Relaxed structures from a DFT study of Al(C2H5)3Cl adsorbed on Al/Cu-terminated η2-CuAl(001) (axes b < c < a)

They can include metastable forms and reference structures, such as a clean host or a free molecule. Learned potentials proposed many of the starting structures, and made any amorphous part.

A slab (Al61C6ClCu55H15), relaxed in rev-vdW-DF2 with the first 80 atoms held:
138
Lattice="11.861 0 0 -5.7262 10.3872 0 0 0 30" pbc="T T F"
Al 3.222 1.439 6
Cu 5.719 1.651 6.026
Al -0.295 3.516 6
Cu 2.202 3.728 6.026
Al 8.048 5.594 6
Cu -1.315 5.806 6.026
Al 4.531 7.671 6
Cu 7.028 7.883 6.026
Al 1.013 9.749 6
Cu 3.511 9.961 6.026
Al 8.217 1.863 6.053
Al 4.699 3.94 6.053
Al 1.182 6.018 6.053
Al -2.335 8.095 6.053
Al 6.008 10.173 6.053
Cu 1.074 1.818 7.314
Cu 9.417 3.895 7.314
Cu 5.9 5.973 7.314
Cu 2.382 8.05 7.314
Cu -1.135 10.128 7.314
Cu 10.333 1.429 7.399
Cu 6.815 3.507 7.399
Cu 3.298 5.584 7.399
Cu -0.219 7.662 7.399
Cu -3.737 9.739 7.399
Al 5.745 1.694 8.638
Al 2.228 3.772 8.638
Al -1.29 5.849 8.638
Al 7.054 7.926 8.638
Al 3.536 10.004 8.638
Al 2.954 0.985 8.86
Al -0.563 3.063 8.86
Al 7.78 5.14 8.86
Al 4.263 7.217 8.86
Al 0.745 9.295 8.86
Al 0.163 0.276 9.083
Al 8.507 2.353 9.083
Al 4.989 4.431 9.083
Al 1.472 6.508 9.083
Al -2.046 8.586 9.083
Cu 7.436 0.541 10.321
Cu 3.919 2.618 10.321
Cu 0.401 4.696 10.321
Cu -3.116 6.773 10.321
Cu 5.227 8.851 10.321
Cu 4.834 0.152 10.406
Cu 1.317 2.229 10.406
Cu -2.201 4.307 10.406
Cu 6.143 6.384 10.406
Cu 2.625 8.462 10.406
Al 9.552 0.107 11.668
Cu 0.189 0.319 11.694
Al 2.686 0.531 11.72
Al 6.035 2.185 11.668
Cu 8.532 2.397 11.694
Al -0.832 2.608 11.72
Al 2.517 4.262 11.668
Cu 5.015 4.474 11.694
Al 7.512 4.686 11.72
Al -1 6.34 11.668
Cu 1.497 6.551 11.694
Al 3.995 6.763 11.72
Al -4.518 8.417 11.668
Cu -2.02 8.629 11.694
Al 0.477 8.841 11.72
Cu 7.404 0.486 12.982
Cu 3.886 2.564 12.982
Cu 0.369 4.641 12.982
Cu -3.148 6.718 12.982
Cu 5.195 8.796 12.982
Cu 4.802 0.097 13.067
Cu 1.284 2.175 13.067
Cu -2.233 4.252 13.067
Cu 6.111 6.33 13.067
Cu 2.593 8.407 13.067
Al 0.214 0.362 14.305
Al 8.557 2.44 14.305
Al 5.04 4.517 14.305
Al 1.523 6.595 14.305
Al -1.995 8.672 14.305
Al 5.787 1.761 14.53
Al 2.267 3.839 14.524
Al 7.108 8.004 14.519
Al 3.571 10.067 14.53
Al -1.263 5.908 14.561
Al 2.979 1.028 14.736
Al -0.524 3.087 14.721
Al 0.769 9.338 14.748
Al 7.787 5.204 14.752
Al 4.295 7.266 14.752
Cu 10.248 1.286 16.061
Cu 6.741 3.368 16.073
Cu 0.634 5.138 16.149
Cu 3.211 5.45 16.063
Cu -0.332 7.543 16.094
Cu -3.786 9.589 16.078
Cu 7.7 0.987 16.18
Cu 4.18 3.062 16.167
Cu -2.835 7.194 16.193
Cu 5.486 9.283 16.168
Al 0.591 0.98 17.102
Al 8.957 3.103 17.121
Al 5.412 5.14 17.126
Al 1.872 7.216 17.125
Cu 3.042 1.152 17.222
Cu -0.46 3.206 17.199
Cu 0.834 9.451 17.243
Al 5.496 1.272 17.271
Al 1.994 3.405 17.294
Cu 7.889 5.297 17.261
Cu 4.341 7.367 17.256
Al 6.817 7.522 17.264
Al 3.304 9.612 17.303
Al -1.673 9.241 17.396
Al -1.462 5.506 17.504
H -2.721 8.269 18.928
H -1.013 8.764 19.506
H 3.184 0.565 19.647
Cl -0.775 5.761 19.717
C -2.102 8.772 19.703
H 7.859 5.653 20.105
H 6.711 7.929 20.142
C -2.667 10.059 20.294
H -3.745 9.96 20.49
C 7.908 6.296 21.009
H 5.734 6.716 20.976
Al -2.181 7.189 21.009
C 6.701 7.247 21.014
H -2.176 10.292 21.252
H 0.896 7.618 21.617
H 0.133 9.203 21.809
H 7.836 5.599 21.863
H 6.683 7.889 21.91
C 0.276 8.224 22.298
C -1.066 7.537 22.603
H -0.887 6.583 23.132
H 0.876 8.406 23.204
H -1.647 8.152 23.315

A slab (Al61C6ClCu55H15), relaxed in rev-vdW-DF2 with the first 80 atoms held:
138
Lattice="11.861 0 0 -5.7262 10.3872 0 0 0 30" pbc="T T F"
Al 3.222 1.439 6
Cu 5.719 1.651 6.026
Al -0.295 3.516 6
Cu 2.202 3.728 6.026
Al 8.048 5.594 6
Cu -1.315 5.806 6.026
Al 4.531 7.671 6
Cu 7.028 7.883 6.026
Al 1.013 9.749 6
Cu 3.511 9.961 6.026
Al 8.217 1.863 6.053
Al 4.699 3.94 6.053
Al 1.182 6.018 6.053
Al -2.335 8.095 6.053
Al 6.008 10.173 6.053
Cu 1.074 1.818 7.314
Cu 9.417 3.895 7.314
Cu 5.9 5.973 7.314
Cu 2.382 8.05 7.314
Cu -1.135 10.128 7.314
Cu 10.333 1.429 7.399
Cu 6.815 3.507 7.399
Cu 3.298 5.584 7.399
Cu -0.219 7.662 7.399
Cu -3.737 9.739 7.399
Al 5.745 1.694 8.638
Al 2.228 3.772 8.638
Al -1.29 5.849 8.638
Al 7.054 7.926 8.638
Al 3.536 10.004 8.638
Al 2.954 0.985 8.86
Al -0.563 3.063 8.86
Al 7.78 5.14 8.86
Al 4.263 7.217 8.86
Al 0.745 9.295 8.86
Al 0.163 0.276 9.083
Al 8.507 2.353 9.083
Al 4.989 4.431 9.083
Al 1.472 6.508 9.083
Al -2.046 8.586 9.083
Cu 7.436 0.541 10.321
Cu 3.919 2.618 10.321
Cu 0.401 4.696 10.321
Cu -3.116 6.773 10.321
Cu 5.227 8.851 10.321
Cu 4.834 0.152 10.406
Cu 1.317 2.229 10.406
Cu -2.201 4.307 10.406
Cu 6.143 6.384 10.406
Cu 2.625 8.462 10.406
Al 9.552 0.107 11.668
Cu 0.189 0.319 11.694
Al 2.686 0.531 11.72
Al 6.035 2.185 11.668
Cu 8.532 2.397 11.694
Al -0.832 2.608 11.72
Al 2.517 4.262 11.668
Cu 5.015 4.474 11.694
Al 7.512 4.686 11.72
Al -1 6.34 11.668
Cu 1.497 6.551 11.694
Al 3.995 6.763 11.72
Al -4.518 8.417 11.668
Cu -2.02 8.629 11.694
Al 0.477 8.841 11.72
Cu 7.404 0.486 12.982
Cu 3.886 2.564 12.982
Cu 0.369 4.641 12.982
Cu -3.148 6.718 12.982
Cu 5.195 8.796 12.982
Cu 4.802 0.097 13.067
Cu 1.284 2.175 13.067
Cu -2.233 4.252 13.067
Cu 6.111 6.33 13.067
Cu 2.593 8.407 13.067
Al 0.214 0.362 14.305
Al 8.557 2.44 14.305
Al 5.04 4.517 14.305
Al 1.523 6.595 14.305
Al -1.995 8.672 14.305
Al 5.796 1.763 14.533
Al 2.266 3.836 14.528
Al -1.25 5.915 14.528
Al 7.089 7.994 14.53
Al 3.56 10.05 14.589
Al 7.807 5.182 14.732
Al 4.308 7.238 14.723
Al 0.742 9.35 14.731
Al 2.987 1.039 14.756
Al -0.536 3.109 14.751
Cu 10.223 1.317 16.097
Cu 6.767 3.361 16.071
Cu 3.214 5.442 16.061
Cu -0.299 7.518 16.066
Cu -3.815 9.606 16.058
Cu 7.72 0.971 16.193
Cu 4.189 3.051 16.172
Cu 0.662 5.142 16.183
Cu -2.857 7.219 16.166
Cu 5.467 9.304 16.177
Al 0.591 1.005 17.086
Al 5.417 5.135 17.108
Al 1.923 7.266 17.114
Al -1.618 9.306 17.116
Cu 7.865 5.309 17.215
Cu 4.367 7.362 17.201
Cu 0.838 9.452 17.212
Cu 3.054 1.144 17.264
Al 5.542 1.311 17.313
Cu -0.483 3.22 17.255
Al 2.002 3.389 17.3
Al -1.548 5.424 17.27
Al 6.82 7.558 17.301
Al 8.867 3.005 17.395
Al 3.364 9.666 17.547
H 10.043 0.588 19.387
C 3.609 10.143 19.548
H 8.27 0.041 19.637
Cl 8.293 2.915 19.787
H -0.15 2.504 20.099
H 5.057 8.609 20.055
H 3.376 8.139 20.35
H 0.272 0.814 20.439
C 4.085 8.979 20.417
H 5.893 0.983 20.708
H 0.741 9.697 20.79
C 0.073 1.792 20.913
Al 9.019 1.24 21.192
C 6.236 0.198 21.403
H 1.023 2.117 21.368
H 4.21 9.211 21.491
C 10.785 1.71 21.927
H -0.352 10.316 22.034
C 7.447 0.66 22.229
H -1.195 2.687 22.431
H 11.04 0.999 22.733
H 7.154 1.507 22.876
H 2.03 10.247 22.926

A slab (Al61C6ClCu55H15), relaxed in rev-vdW-DF2 with the first 80 atoms held:
138
Lattice="11.861 0 0 -5.7262 10.3872 0 0 0 30" pbc="T T F"
Al 3.222 1.439 6
Cu 5.719 1.651 6.026
Al -0.295 3.516 6
Cu 2.202 3.728 6.026
Al 8.048 5.594 6
Cu -1.315 5.806 6.026
Al 4.531 7.671 6
Cu 7.028 7.883 6.026
Al 1.013 9.749 6
Cu 3.511 9.961 6.026
Al 8.217 1.863 6.053
Al 4.699 3.94 6.053
Al 1.182 6.018 6.053
Al -2.335 8.095 6.053
Al 6.008 10.173 6.053
Cu 1.074 1.818 7.314
Cu 9.417 3.895 7.314
Cu 5.9 5.973 7.314
Cu 2.382 8.05 7.314
Cu -1.135 10.128 7.314
Cu 10.333 1.429 7.399
Cu 6.815 3.507 7.399
Cu 3.298 5.584 7.399
Cu -0.219 7.662 7.399
Cu -3.737 9.739 7.399
Al 5.745 1.694 8.638
Al 2.228 3.772 8.638
Al -1.29 5.849 8.638
Al 7.054 7.926 8.638
Al 3.536 10.004 8.638
Al 2.954 0.985 8.86
Al -0.563 3.063 8.86
Al 7.78 5.14 8.86
Al 4.263 7.217 8.86
Al 0.745 9.295 8.86
Al 0.163 0.276 9.083
Al 8.507 2.353 9.083
Al 4.989 4.431 9.083
Al 1.472 6.508 9.083
Al -2.046 8.586 9.083
Cu 7.436 0.541 10.321
Cu 3.919 2.618 10.321
Cu 0.401 4.696 10.321
Cu -3.116 6.773 10.321
Cu 5.227 8.851 10.321
Cu 4.834 0.152 10.406
Cu 1.317 2.229 10.406
Cu -2.201 4.307 10.406
Cu 6.143 6.384 10.406
Cu 2.625 8.462 10.406
Al 9.552 0.107 11.668
Cu 0.189 0.319 11.694
Al 2.686 0.531 11.72
Al 6.035 2.185 11.668
Cu 8.532 2.397 11.694
Al -0.832 2.608 11.72
Al 2.517 4.262 11.668
Cu 5.015 4.474 11.694
Al 7.512 4.686 11.72
Al -1 6.34 11.668
Cu 1.497 6.551 11.694
Al 3.995 6.763 11.72
Al -4.518 8.417 11.668
Cu -2.02 8.629 11.694
Al 0.477 8.841 11.72
Cu 7.404 0.486 12.982
Cu 3.886 2.564 12.982
Cu 0.369 4.641 12.982
Cu -3.148 6.718 12.982
Cu 5.195 8.796 12.982
Cu 4.802 0.097 13.067
Cu 1.284 2.175 13.067
Cu -2.233 4.252 13.067
Cu 6.111 6.33 13.067
Cu 2.593 8.407 13.067
Al 0.214 0.362 14.305
Al 8.557 2.44 14.305
Al 5.04 4.517 14.305
Al 1.523 6.595 14.305
Al -1.995 8.672 14.305
Al 2.276 3.837 14.538
Al -1.25 5.917 14.538
Al 7.091 8 14.54
Al 5.768 1.735 14.573
Al 3.571 10.06 14.551
Al 2.96 1.047 14.747
Al 4.31 7.256 14.748
Al 0.762 9.319 14.699
Al -0.53 3.118 14.759
Al 7.814 5.198 14.751
Cu 6.74 3.382 16.044
Cu 10.259 1.297 16.068
Cu 3.223 5.454 16.073
Cu -0.299 7.531 16.064
Cu -3.806 9.611 16.075
Cu 7.693 0.985 16.15
Cu 4.215 3.053 16.204
Cu 0.676 5.146 16.189
Cu -2.848 7.236 16.193
Cu 5.48 9.313 16.205
Al 0.607 1.008 17.123
Al 8.945 3.108 17.076
Al 5.423 5.162 17.12
Al 1.914 7.269 17.111
Al -1.586 9.352 17.126
Cu 3.081 1.156 17.249
Cu 4.359 7.394 17.25
Cu 0.846 9.472 17.175
Cu -0.456 3.231 17.267
Al 2.029 3.394 17.319
Cu 7.88 5.32 17.254
Al -1.503 5.486 17.321
Al 6.827 7.565 17.324
Al 3.333 9.686 17.435
Al 5.606 1.383 17.533
H 8.855 0.746 18.929
H 3.093 9.386 19.555
H 5.548 10.191 19.65
Cl 6.162 2.108 19.657
C 9.079 0.057 19.772
H 0.534 8.855 19.982
C 10.495 0.225 20.315
H 10.732 1.289 20.463
H -1.452 10.294 20.645
Al 7.446 0.496 20.958
C 0.488 9.33 20.985
H 4.883 10.114 21.29
H -1.588 8.678 21.367
C -0.978 9.597 21.356
H 9.46 2.886 21.608
H 7.856 3.632 21.573
H 0.916 8.573 21.672
C 8.525 3.002 22.181
H -1.068 10.056 22.354
C 7.88 1.644 22.507
H 6.96 1.802 23.099
H 8.775 3.577 23.087
H 8.551 1.067 23.172

A slab (Al61C6ClCu55H15), relaxed in rev-vdW-DF2 with the first 80 atoms held:
138
Lattice="11.861 0 0 -5.7262 10.3872 0 0 0 30" pbc="T T F"
Al 3.222 1.439 6
Cu 5.719 1.651 6.026
Al -0.295 3.516 6
Cu 2.202 3.728 6.026
Al 8.048 5.594 6
Cu -1.315 5.806 6.026
Al 4.531 7.671 6
Cu 7.028 7.883 6.026
Al 1.013 9.749 6
Cu 3.511 9.961 6.026
Al 8.217 1.863 6.053
Al 4.699 3.94 6.053
Al 1.182 6.018 6.053
Al -2.335 8.095 6.053
Al 6.008 10.173 6.053
Cu 1.074 1.818 7.314
Cu 9.417 3.895 7.314
Cu 5.9 5.973 7.314
Cu 2.382 8.05 7.314
Cu -1.135 10.128 7.314
Cu 10.333 1.429 7.399
Cu 6.815 3.507 7.399
Cu 3.298 5.584 7.399
Cu -0.219 7.662 7.399
Cu -3.737 9.739 7.399
Al 5.745 1.694 8.638
Al 2.228 3.772 8.638
Al -1.29 5.849 8.638
Al 7.054 7.926 8.638
Al 3.536 10.004 8.638
Al 2.954 0.985 8.86
Al -0.563 3.063 8.86
Al 7.78 5.14 8.86
Al 4.263 7.217 8.86
Al 0.745 9.295 8.86
Al 0.163 0.276 9.083
Al 8.507 2.353 9.083
Al 4.989 4.431 9.083
Al 1.472 6.508 9.083
Al -2.046 8.586 9.083
Cu 7.436 0.541 10.321
Cu 3.919 2.618 10.321
Cu 0.401 4.696 10.321
Cu -3.116 6.773 10.321
Cu 5.227 8.851 10.321
Cu 4.834 0.152 10.406
Cu 1.317 2.229 10.406
Cu -2.201 4.307 10.406
Cu 6.143 6.384 10.406
Cu 2.625 8.462 10.406
Al 9.552 0.107 11.668
Cu 0.189 0.319 11.694
Al 2.686 0.531 11.72
Al 6.035 2.185 11.668
Cu 8.532 2.397 11.694
Al -0.832 2.608 11.72
Al 2.517 4.262 11.668
Cu 5.015 4.474 11.694
Al 7.512 4.686 11.72
Al -1 6.34 11.668
Cu 1.497 6.551 11.694
Al 3.995 6.763 11.72
Al -4.518 8.417 11.668
Cu -2.02 8.629 11.694
Al 0.477 8.841 11.72
Cu 7.404 0.486 12.982
Cu 3.886 2.564 12.982
Cu 0.369 4.641 12.982
Cu -3.148 6.718 12.982
Cu 5.195 8.796 12.982
Cu 4.802 0.097 13.067
Cu 1.284 2.175 13.067
Cu -2.233 4.252 13.067
Cu 6.111 6.33 13.067
Cu 2.593 8.407 13.067
Al 0.214 0.362 14.305
Al 8.557 2.44 14.305
Al 5.04 4.517 14.305
Al 1.523 6.595 14.305
Al -1.995 8.672 14.305
Al 2.266 3.837 14.526
Al -1.252 5.916 14.531
Al 7.093 7.986 14.529
Al 3.58 10.088 14.519
Al 5.786 1.756 14.552
Al 2.959 1.031 14.722
Al -0.541 3.103 14.732
Al 7.804 5.178 14.747
Al 4.29 7.269 14.753
Al 0.795 9.335 14.756
Cu 10.216 1.317 16.08
Cu 6.776 3.342 16.106
Cu 3.223 5.442 16.062
Cu -0.304 7.527 16.074
Cu -3.821 9.595 16.059
Cu 7.669 0.982 16.177
Cu 4.192 3.037 16.154
Cu 0.663 5.14 16.166
Cu -2.85 7.215 16.177
Cu 5.481 9.282 16.162
Al 0.567 0.988 17.098
Al 5.419 5.12 17.118
Al 1.892 7.222 17.122
Al -1.61 9.332 17.122
Cu 3.026 1.141 17.202
Cu -0.457 3.214 17.209
Cu 7.872 5.289 17.234
Al 2.014 3.388 17.295
Al -1.554 5.395 17.261
Cu 4.358 7.358 17.257
Al 6.827 7.531 17.301
Cu 0.833 9.463 17.268
Al 3.3 9.606 17.265
Al 5.52 1.36 17.465
Al 8.889 2.953 17.509
H 8.236 1.419 19.225
C 8.651 2.409 19.502
H 7.914 3.198 19.732
Cl 5.356 2.049 19.783
H 10.676 1.723 19.888
C 9.939 2.415 20.325
H -1.469 3.419 20.309
H 1.197 9.596 20.306
H 3.74 9.794 20.297
Al 7.235 1.605 21.051
H 3.207 8.399 21.24
C 3.174 9.501 21.2
C 1.733 10.037 21.169
H 9.821 2.133 21.388
H 6.443 4.641 21.367
H 8.202 4.637 21.584
C 7.248 4.394 22.079
H 1.186 9.683 22.062
H 3.74 9.878 22.066
C 7.191 2.922 22.515
H 7.147 5.087 22.93
H 6.256 2.736 23.076
H 8.003 2.706 23.232

A slab (Al61C6ClCu55H15), relaxed in rev-vdW-DF2 with the first 80 atoms held:
138
Lattice="11.861 0 0 -5.7262 10.3872 0 0 0 30" pbc="T T F"
Al 3.222 1.439 6
Cu 5.719 1.651 6.026
Al -0.295 3.516 6
Cu 2.202 3.728 6.026
Al 8.048 5.594 6
Cu -1.315 5.806 6.026
Al 4.531 7.671 6
Cu 7.028 7.883 6.026
Al 1.013 9.749 6
Cu 3.511 9.961 6.026
Al 8.217 1.863 6.053
Al 4.699 3.94 6.053
Al 1.182 6.018 6.053
Al -2.335 8.095 6.053
Al 6.008 10.173 6.053
Cu 1.074 1.818 7.314
Cu 9.417 3.895 7.314
Cu 5.9 5.973 7.314
Cu 2.382 8.05 7.314
Cu -1.135 10.128 7.314
Cu 10.333 1.429 7.399
Cu 6.815 3.507 7.399
Cu 3.298 5.584 7.399
Cu -0.219 7.662 7.399
Cu -3.737 9.739 7.399
Al 5.745 1.694 8.638
Al 2.228 3.772 8.638
Al -1.29 5.849 8.638
Al 7.054 7.926 8.638
Al 3.536 10.004 8.638
Al 2.954 0.985 8.86
Al -0.563 3.063 8.86
Al 7.78 5.14 8.86
Al 4.263 7.217 8.86
Al 0.745 9.295 8.86
Al 0.163 0.276 9.083
Al 8.507 2.353 9.083
Al 4.989 4.431 9.083
Al 1.472 6.508 9.083
Al -2.046 8.586 9.083
Cu 7.436 0.541 10.321
Cu 3.919 2.618 10.321
Cu 0.401 4.696 10.321
Cu -3.116 6.773 10.321
Cu 5.227 8.851 10.321
Cu 4.834 0.152 10.406
Cu 1.317 2.229 10.406
Cu -2.201 4.307 10.406
Cu 6.143 6.384 10.406
Cu 2.625 8.462 10.406
Al 9.552 0.107 11.668
Cu 0.189 0.319 11.694
Al 2.686 0.531 11.72
Al 6.035 2.185 11.668
Cu 8.532 2.397 11.694
Al -0.832 2.608 11.72
Al 2.517 4.262 11.668
Cu 5.015 4.474 11.694
Al 7.512 4.686 11.72
Al -1 6.34 11.668
Cu 1.497 6.551 11.694
Al 3.995 6.763 11.72
Al -4.518 8.417 11.668
Cu -2.02 8.629 11.694
Al 0.477 8.841 11.72
Cu 7.404 0.486 12.982
Cu 3.886 2.564 12.982
Cu 0.369 4.641 12.982
Cu -3.148 6.718 12.982
Cu 5.195 8.796 12.982
Cu 4.802 0.097 13.067
Cu 1.284 2.175 13.067
Cu -2.233 4.252 13.067
Cu 6.111 6.33 13.067
Cu 2.593 8.407 13.067
Al 0.214 0.362 14.305
Al 8.557 2.44 14.305
Al 5.04 4.517 14.305
Al 1.523 6.595 14.305
Al -1.995 8.672 14.305
Al 5.784 1.759 14.526
Al -1.24 5.924 14.525
Al 7.086 7.99 14.528
Al 3.576 10.069 14.531
Al 2.262 3.837 14.551
Al 2.992 1.012 14.723
Al 4.284 7.256 14.746
Al 0.77 9.334 14.733
Al -0.552 3.124 14.754
Al 7.812 5.19 14.755
Cu 10.256 1.291 16.075
Cu 6.726 3.374 16.062
Cu 3.173 5.47 16.106
Cu -0.263 7.507 16.078
Cu -3.821 9.595 16.059
Cu 7.698 0.986 16.166
Cu 4.154 3.06 16.154
Cu 0.674 5.113 16.174
Cu -2.86 7.204 16.163
Cu 5.486 9.298 16.178
Al 0.609 1.018 17.117
Al 8.93 3.07 17.115
Al 5.385 5.141 17.119
Al -1.616 9.285 17.098
Cu 3.056 1.125 17.204
Cu 4.348 7.371 17.232
Cu 0.828 9.463 17.209
Al 5.513 1.323 17.296
Cu -0.458 3.223 17.265
Cu 7.86 5.294 17.261
Al -1.52 5.458 17.282
Al 6.817 7.538 17.299
Al 3.267 9.556 17.262
Al 2.046 3.416 17.464
Al 1.807 7.132 17.502
H 0.871 5.76 19.236
C 1.469 6.655 19.495
H 2.536 6.476 19.718
Cl 2.709 3.59 19.791
H -0.501 2.97 19.937
H -0.241 7.926 19.899
H 1.32 8.69 20.24
C 0.765 7.742 20.307
C -0.581 3.052 21.036
Al 1.583 5.117 21.113
H -0.967 5.189 21.102
H 4.66 5.83 21.063
H 10.251 2.76 21.305
H 3.875 7.401 21.3
H 0.638 7.521 21.385
H 0.099 2.295 21.458
C -0.237 4.47 21.521
C 4.15 6.462 21.808
C 2.923 5.759 22.409
H -0.374 4.53 22.616
H 4.898 6.725 22.573
H 3.247 4.874 22.988
H 2.431 6.418 23.146
